First-principles data

rhombohedral Ba3 Cr2 S6 (R-3c, rhombohedral) by r²SCAN → mean onsite force constant of the barium atoms 71 N/m, mean onsite force constant of the chromium atoms 147 N/m, mean onsite force constant of the sulfur atoms 99 N/m
Y6Pt13Al4 (Im-3m) by r²SCAN → mean onsite force constant of the yttrium atoms 107 N/m, mean onsite force constant of the platinum atoms 159 N/m, mean onsite force constant of the aluminum atoms 140 N/m
PbAs2O6 (P-31m) by r²SCAN → mean onsite force constant of the lead atoms 77 N/m, mean onsite force constant of the arsenic atoms 569 N/m, mean onsite force constant of the oxygen atoms 262 N/m
monoclinic KH<sub>4</sub>C<sub>2</sub>PO<sub>6</sub> (P2<sub>1</sub>, monoclinic) by r²SCAN → mean onsite force constant of the potassium atoms 38 N/m, mean onsite force constant of the hydrogen atoms 201 N/m, mean onsite force constant of the carbon atoms 858 N/m, mean onsite force constant of the phosphorus atoms 1051 N/m, mean onsite force constant of the oxygen atoms 424 N/m
tetragonal Ag1 Cu1 Hg1 Sn1 Te4 (I-4, tetragonal) by r2SCAN+rVV10 → mean onsite force constant of the silver atoms 55 N/m, mean onsite force constant of the copper atoms 71 N/m, mean onsite force constant of the mercury atoms 57 N/m, mean onsite force constant of the tin atoms 137 N/m, mean onsite force constant of the tellurium atoms 110 N/m
rhombohedral tungsten telluride (R3m, rhombohedral) by r2SCAN+rVV10 → mean onsite force constant of the tungsten atoms 287 N/m, mean onsite force constant of the tellurium atoms 176 N/m
galenobismutite (PbBi<sub>2</sub>S<sub>4</sub>) by r2SCAN+rVV10 → mean onsite force constant of the lead atoms 48 N/m, mean onsite force constant of the bismuth atoms 89 N/m, mean onsite force constant of the sulfur atoms 76 N/m
monoclinic Al2 Cl8 V1 (C2/c, monoclinic) by r2SCAN+U+rVV10 → mean onsite force constant of the aluminum atoms 261 N/m, mean onsite force constant of the vanadium atoms 146 N/m, mean onsite force constant of the chlorine atoms 104 N/m
SrMg3Si2 (C2/m) by r²SCAN → mean onsite force constant of the strontium atoms 54 N/m, mean onsite force constant of the magnesium atoms 73 N/m, mean onsite force constant of the silicon atoms 88 N/m
orthorhombic GST124 (Pbam, orthorhombic) by r2SCAN+rVV10 → mean onsite force constant of the germanium atoms 62 N/m, mean onsite force constant of the antimony atoms 91 N/m, mean onsite force constant of the tellurium atoms 74 N/m
orthorhombic In2 S1 Te2 (Imm2, orthorhombic) by r2SCAN+rVV10 → mean onsite force constant of the indium atoms 129 N/m, mean onsite force constant of the tellurium atoms 101 N/m, mean onsite force constant of the sulfur atoms 112 N/m
orthorhombic Cs1 Ho1 S4 Si1 (P2<sub>1</sub>2<sub>1</sub>2<sub>1</sub>, orthorhombic) by r2SCAN+rVV10 → mean onsite force constant of the cesium atoms 29 N/m, mean onsite force constant of the holmium atoms 128 N/m, mean onsite force constant of the silicon atoms 326 N/m, mean onsite force constant of the sulfur atoms 145 N/m
hexagonal cesium nickel tribromide (P6<sub>3</sub>/mmc, hexagonal) by r2SCAN+U+rVV10 → mean onsite force constant of the cesium atoms 24 N/m, mean onsite force constant of the nickel atoms 94 N/m, mean onsite force constant of the bromine atoms 61 N/m
Ir2S3 (Pbcn) by r²SCAN → mean onsite force constant of the iridium atoms 324 N/m, mean onsite force constant of the sulfur atoms 255 N/m
cubic Ge1 Pt1 Zr1 (F-43m, cubic) by r²SCAN → mean onsite force constant of the zirconium atoms 223 N/m, mean onsite force constant of the platinum atoms 194 N/m, mean onsite force constant of the germanium atoms 134 N/m
monoclinic Cr1 I6 Li1 Rb2 (C2/m, monoclinic) by r2SCAN+U+rVV10 → mean onsite force constant of the rubidium atoms 15 N/m, mean onsite force constant of the lithium atoms 20 N/m, mean onsite force constant of the chromium atoms 131 N/m, mean onsite force constant of the iodine atoms 48 N/m
cubic As1 Ir1 Te1 (P2<sub>1</sub>3, cubic) by r²SCAN → mean onsite force constant of the iridium atoms 273 N/m, mean onsite force constant of the arsenic atoms 214 N/m, mean onsite force constant of the tellurium atoms 232 N/m
B-type scandium(III) oxide (C2/m, monoclinic) by r²SCAN → mean onsite force constant of the scandium atoms 255 N/m, mean onsite force constant of the oxygen atoms 194 N/m
rhombohedral bismuth trisulfide (R-3m, rhombohedral) by r2SCAN+rVV10 → mean onsite force constant of the bismuth atoms 98 N/m, mean onsite force constant of the sulfur atoms 78 N/m
monoclinic H4 K1 Li1 N2 O6 S2 (P2<sub>1</sub>, monoclinic) by r²SCAN → mean onsite force constant of the potassium atoms 38 N/m, mean onsite force constant of the lithium atoms 75 N/m, mean onsite force constant of the nitrogen atoms 707 N/m, mean onsite force constant of the hydrogen atoms 259 N/m, mean onsite force constant of the sulfur atoms 1249 N/m, mean onsite force constant of the oxygen atoms 381 N/m
trigonal Cl2 Si1 Y2 (P-3m1, trigonal) by r2SCAN+rVV10 → mean onsite force constant of the yttrium atoms 117 N/m, mean onsite force constant of the silicon atoms 135 N/m, mean onsite force constant of the chlorine atoms 56 N/m
cubic Sc2 Se4 Zn1 (Fd-3m, cubic) by r²SCAN → mean onsite force constant of the zinc atoms 81 N/m, mean onsite force constant of the scandium atoms 120 N/m, mean onsite force constant of the selenium atoms 111 N/m
FeSn(PO4)2 (P21/m) by r2SCAN+U → mean onsite force constant of the iron atoms 161 N/m, mean onsite force constant of the tin atoms 423 N/m, mean onsite force constant of the phosphorus atoms 998 N/m, mean onsite force constant of the oxygen atoms 350 N/m
monoclinic sodium silicide (C2/c, monoclinic) by r²SCAN → mean onsite force constant of the sodium atoms 28 N/m, mean onsite force constant of the silicon atoms 131 N/m